{"formula": "CoLu₂Ni₃", "sg": "R3̄m", "xc": "PBEsol+DMFT", "highest long-lived on-site d-electron moment in the paramagnetic (PM) phase [μ_B]": 0.476, "largest instantaneous d-shell magnetic moment [μ_B]": 1.492, "QP mass enhancement": 1.566}
{"formula": "AlGaTiZn", "sg": "Pmmm", "xc": "PBEsol+DMFT", "highest long-lived on-site d-electron moment in the paramagnetic (PM) phase [μ_B]": 0.102, "largest instantaneous d-shell magnetic moment [μ_B]": 1.668, "QP mass enhancement": 1.135}
{"formula": "La₂Ru₂Zn", "sg": "Immm", "xc": "PBEsol+DMFT", "highest long-lived on-site d-electron moment in the paramagnetic (PM) phase [μ_B]": 0.160, "largest instantaneous d-shell magnetic moment [μ_B]": 1.488, "QP mass enhancement": 1.209}
{"formula": "CoMnSe₄Zn₂", "sg": "P4̄2m", "xc": "PBEsol+DMFT", "highest long-lived on-site d-electron moment in the paramagnetic (PM) phase [μ_B]": 4.688, "largest instantaneous d-shell magnetic moment [μ_B]": 4.720}
{"formula": "GeHfLiRh", "sg": "F4̄3m", "xc": "PBEsol+DMFT", "highest long-lived on-site d-electron moment in the paramagnetic (PM) phase [μ_B]": 0.047, "largest instantaneous d-shell magnetic moment [μ_B]": 1.201}
{"formula": "TiW₃", "sg": "P4/mmm", "xc": "PBEsol+DMFT", "highest long-lived on-site d-electron moment in the paramagnetic (PM) phase [μ_B]": 0.093, "largest instantaneous d-shell magnetic moment [μ_B]": 1.588, "QP mass enhancement": 1.041}
{"formula": "Al₃Hf₂MnTi", "sg": "P6mm", "case": "-2% uniaxial strain along [11-20]", "xc": "PBEsol+DMFT", "highest long-lived on-site d-electron moment in the paramagnetic (PM) phase [μ_B]": 1.937, "largest instantaneous d-shell magnetic moment [μ_B]": 2.723, "QP mass enhancement": 2.309}
{"formula": "MoTa₃W₂", "sg": "P2/m", "xc": "PBEsol+DMFT", "highest long-lived on-site d-electron moment in the paramagnetic (PM) phase [μ_B]": 0.056, "largest instantaneous d-shell magnetic moment [μ_B]": 1.730, "QP mass enhancement": 1.013}
{"formula": "Ta6NiPt", "sg": "Pm-3", "xc": "PBEsol+DMFT", "highest long-lived on-site d-electron moment in the paramagnetic (PM) phase [μ_B]": 0.073, "largest instantaneous d-shell magnetic moment [μ_B]": 1.088, "QP mass enhancement": 1.050}
{"formula": "NbO₆Sr₂Ti", "sg": "I4/m", "case": "+3% uniaxial strain along [110]", "xc": "PBEsol+DMFT", "highest long-lived on-site d-electron moment in the paramagnetic (PM) phase [μ_B]": 0.151, "largest instantaneous d-shell magnetic moment [μ_B]": 1.432, "QP mass enhancement": 1.236}
{"formula": "H₆InLiRu", "sg": "P312", "xc": "PBEsol+DMFT", "highest long-lived on-site d-electron moment in the paramagnetic (PM) phase [μ_B]": 0.000, "largest instantaneous d-shell magnetic moment [μ_B]": 1.296}
{"formula": "Nb₃Ni", "sg": "Pm3̄n", "xc": "PBEsol+DMFT", "highest long-lived on-site d-electron moment in the paramagnetic (PM) phase [μ_B]": 0.124, "largest instantaneous d-shell magnetic moment [μ_B]": 1.744, "QP mass enhancement": 1.205}
{"formula": "B₂Co₃Mn", "sg": "Fmm2", "xc": "PBEsol+DMFT", "highest long-lived on-site d-electron moment in the paramagnetic (PM) phase [μ_B]": 2.277, "largest instantaneous d-shell magnetic moment [μ_B]": 2.815}
{"formula": "PtS₃SeV", "sg": "P3m1", "xc": "PBEsol+DMFT", "highest long-lived on-site d-electron moment in the paramagnetic (PM) phase [μ_B]": 0.952, "largest instantaneous d-shell magnetic moment [μ_B]": 1.986, "QP mass enhancement": 1.886}
{"formula": "MnSiO3", "sg": "Pmma", "case": "on the lattice of CuSiO3", "xc": "PBEsol+DMFT", "highest long-lived on-site d-electron moment in the paramagnetic (PM) phase [μ_B]": 4.820, "largest instantaneous d-shell magnetic moment [μ_B]": 4.838}
{"formula": "NbNiIrPt", "sg": "Pmmm", "xc": "PBEsol+DMFT", "highest long-lived on-site d-electron moment in the paramagnetic (PM) phase [μ_B]": 0.060, "largest instantaneous d-shell magnetic moment [μ_B]": 1.704, "QP mass enhancement": 1.186}